formula, space group, system, functional, remark, defect formation energy [eV]
SnGe4Si, P3m1, "neutral Sn-on-Ge antisite (next to 3 Ge and 1 Sn), 24-atom cell, from the pure elements", GGA-PBE, doubtful: it includes the strain energy of another functional's geometry, 0.4
tantalum tin sulfide TaSnS4, No. 10, "neutral vacant S site (next to 2 Sn and 1 Ta), 24-atom supercell, referenced to the pure elements", optB88-vdW, doubtful: it includes the strain energy of another functional's geometry, 1.1
GaLiSSe, No. 156, "neutral vacant S site, 36-atom supercell, referenced to the pure elements", PBE+D3, doubtful: it includes the strain energy of another functional's geometry, 2.5
indium gallium arsenide In2Ga5As7, No. 1, "neutral vacant In site (site 2 of 2), 28-atom supercell, referenced to the pure elements", r2SCAN meta-GGA, doubtful: it includes the strain energy of another functional's geometry, 4.0
In4PAs2Sb, Pmm2, "neutral In vacancy (next to 2 As and 2 P), 32-atom cell, from the pure elements", GGA-PBE, doubtful, 3.1
Al5GaP2Sb4, No. 8, "neutral vacant Sb site (site 2 of 4), 36-atom supercell, referenced to the pure elements", GGA-PBE, doubtful: it includes the strain energy of another functional's geometry, 2.1
ordered Ta0.5Nb0.5Al3, No. 12, "neutral vacant Al site (next to 8 Al, 1 Nb and 3 Ta), 24-atom supercell, referenced to the pure elements", WC, doubtful: it includes the strain energy of another functional's geometry, 2.7
ordered GaP0.25As0.75, No. 38, "neutral native P interstitial, 32-atom supercell, referenced to the pure elements", GGA-PBE, doubtful: it includes the strain energy of another functional's geometry, 3.5